Computed values

ωB97M-V/SMD//B3LYP-D4 run on the aqueous cleavage of the Si-O bond of Si(OH)3-OSi(OH)3 (a cluster model of SiO2) by water (helped by ethylenediamine), 3 further explicit waters, etchant at 1 mol/L, associative path (remark: this method missed its lab check) finished: ΔE_elec of the reactant complex vs. separated reactants = -84.3 kJ mol⁻¹, E_elec rel. to isolated reactants (TS1, Si-O formation/H transfer) = -43.2 kJ mol⁻¹, Eel(adduct intermediate) − Eel(separated reactants) = -66.5 kJ mol⁻¹, ΔE(TS2, Si–O cleavage) relative to separated reactants = -48.4 kJ mol⁻¹, ΔE_elec of the product complex vs. separated reactants = -80.6 kJ mol⁻¹